DFT (PBE) predicts that YPb2TaO6 (#38) has a volume per atom of 16.2 Å³ per atom. DFT (PBEsol) predicts that ordered Ge0.5Si0.5O2 (#65) (biaxially strained by +3% in the (001) plane) has a strain energy per atom of 18.33 meV per atom and an average in-plane normal stress (+ tensile, − compressive) of 10.88 GPa. DFT (PBEsol) predicts that Ga6AlP2As5 (Cm) has a calculated E_g (direct) of 0.890 eV. DFT-LDA gives WCrP2I2 (#187) a calculated electronic band gap of 0.00 eV. MACE-MPA-0 (machine-learned potential) gives ordered In0.5Al1.5O3 (#146) (biaxially strained by +0.8% in the (0001) plane) a volume per atom of 9.8 Å³ per atom. DFT (PBE) gives TiRuSi (#62) (under +4.5% shear between [001] and [010]) an average nearest-neighbour interatomic distance of 2.476 Å, a shortest Ti nearest-neighbour distance of 2.684 Å and a d_max from Ti to its first coordination shell of 3.496 Å. mBJ gives Sr2HfSnO6 (#225) an average electron effective mass of 0.41 m_e. r2SCAN meta-GGA predicts that PtCoOSe (R3m) (+2.25% uniaxial strain along [1-100]) has a calculated electronic band gap of 0.00 eV. DFT-LDA gives Sn2Si6C7Ge (#156) (biaxially strained by +1.6% in the (0001) plane) (remark: doubtful) a strain energy per atom of 7.453 meV per atom. DFT (PBEsol) predicts that ilmenite CdSnO3 (R-3) has a volume per atom of 12.9 Å³ per atom. DFT (PBEsol) predicts that ordered Sn0.5Si0.5O2 (#65) (biaxially strained by -4.5% in the (100) plane) (remark: without LO-TO splitting) has a highest optical phonon frequency at Γ of 945 cm^-1. HSE06@PBE predicts that Ba2LaRuO6 (#2) (+1% [100] uniaxial strain) has a calculated electronic band gap of 2.15 eV.